Calculations on the rhombohedral intermetallic CoPtNiAl (11-20) surface (R3m, #160) (6.7 Å film) with EAM (force field) yield an E<sub>surf</sub> of 1.95 J/m2.
With GGA-PBEsol, we obtain for Au8Ag (I4/mmm) an average volume per atom of 17.0 Å^3/atom.